First-principles data

When Ti6MoFe [I4/mmm] (under uniaxial strain of +2.25% in the [001] direction) is calculated with PET-OMat-S (machine-learned potential), the strain energy Es is 3.248 meV atom⁻¹ and the axial stress under uniaxial loading (tensile positive) is 2.889 GPa. When Ta2W3N5 [Amm2] (+1% isotropic strain within the (001) plane) is calculated with PET-OMat-S (machine-learned potential), the strain energy Es is 4.761 meV atom⁻¹ and the avg. in-plane stress (+ = tension) is 6.931 GPa.